Calculated properties

Crystal, Symmetry, System, Functional, Calculated band gap [eV], experiment
(010)-oriented TaVO5 surface, P21/m, 5.6 Å thick, HSEsol, 3.56, -
LiC, Immm, "(010) surface, 12.1 Å film", HSE06@PBE, 3.99, -
Sn4Se5S3, -, sheet, RPBE+D3, 0.91, -
tetragonal gamma-lithium aluminate, -, -, HSE06@PBE, 6.43, -
(010)-oriented Ge2STe surface, Cm, 6.0 Å thick, DFT (PBEsol), 0.84, -
InGaSeS, -, sheet, HSE06 hybrid DFT, 2.78, -
HfSn3Se8, P-3m1, "nanosheet, 3 ML", HSE06@PBE, 0.82, -
MnIrBr6, C2/c, -, HSE06 hybrid DFT, 0.37, -
SnPtS2Se2, Pm, "nanosheet, 2 ML", HSE06@PBE, 1.36, -
orthorhombic ZnGeN2, Pna21, "(100) surface, 5.4 Å film", HSE06@PBE, 2.83, "bulk ZnGeN2 (orthorhombic, Pna21): band gap 3.3 eV"
InSb (indium antimonide), -, "(110) slab, 6.9 Å thick", r2SCAN meta-GGA, 0.45, bulk InSb (F-43m): band gap 0.17 eV (298 K)
Na2Li4CdCl8, I4/mmm, -, r2SCAN meta-GGA, 4.84, -